First-principles data

With RPBE//r2SCAN+rVV10, we obtain for the etch step (*Si)2SiBr2 + HBr(g) → (*Si)SiBr3 + *SiH (HBr breaking the Si-Si back bond; once the site has reacted with 1 Br2) on Si(100) 2×1 with both atoms of every dimer bearing one Br (A = 1.18 nm² per surface cell) (remark: not checked against measurements; includes the strain of a crowded layer; one ligand starts as a bridge to another atom) a pre-reaction adsorption energy, negative for a bound state of 0.03 eV.
Calculations on the ligand transfer F* + AlCl(CH3)2 → Cl* + AlF(CH3)2, which hands Cl to a top Si atom (originally bonded to 3 O and 1 F) on (101) surface of α-cristobalite SiO2 with 4.9 F/nm² (A = 1.63 nm² per surface cell) with r2SCAN+rVV10 (remark: not checked against measurements) yield a pre-reaction adsorption energy, negative for a bound state of -0.59 eV and a net reaction energy including product desorption, relative to the separated reactants of 0.32 eV.
With HSE06-D3(BJ)//r2SCAN+rVV10 with a ωB97M-V cluster correction, we obtain for the etch step (*Ge)(*GeH)(*Si)SiH + H2O(g) → (*GeH)(*Si)SiH(OH) + *GeH (H2O breaking the Si-Ge back bond) on Si0.5Ge0.5(100)-(2×1):H (one H per dimer atom) (reactant geometry at Si: r(Si–H) = 1.49, r(Si–Si) = 2.36, r(Si–Ge) = 2.40 and 2.45 Å, scissile bond 2.40 Å, A_cell = 1.22 nm²) (remark: not checked against measurements; one random arrangement of the alloy) a pre-reaction adsorption energy (negative = favorable) of -0.25 eV and a ΔE_rxn from isolated reactants to product of 0.05 eV.
Calculations on the reaction SiCl2(g) + Cl* → SiCl3* (insertion in a surface bond) at a surface Ge atom on (2×1) phase of Cl-covered Ge(001) (lateral cell area of 2.56 nm²) with RPBE//r2SCAN+rVV10 (remark: not checked against measurements) yield an adsorption energy prior to reaction, negative for binding of 0.17 eV and an energy of reaction, from isolated reactants to product of -0.84 eV.